Compound & Space group & Case & Method & Result \\
\hline
tetragonal CoPdAs & P4/nmm & - & SCAN & mean density of states in a window of roughly ±0.2 eV centred on E$_F$ 0.190 states/eV per atom \\
1T-NbS$_2$ & - & -1.2% uniaxial deformation along [1$\bar{1}$00] & r2SCAN+D3(BJ) & mean density of states in a window of roughly ±0.2 eV centred on E$_F$ 0.572 states/eV per atom; Fermi-surface average of v$_F$ 4.671 10⁵ m/s; E$_{strain}$ 1.340 meV per atom; stress along the uniaxial loading direction (positive for tension) -1.846 GPa \\
tetragonal Pb$_2$HfNbSe$_6$ & P4/mmm & - & DFT (r2SCAN) & mean density of states in a window of roughly ±0.2 eV centred on E$_F$ 0.406 states/eV per atom \\
tetragonal Hf$_2$Ge & I4/mcm & - & hybrid DFT (HSE06) & mean density of states in a window of roughly ±0.2 eV centred on E$_F$ 0.344 states/eV per atom \\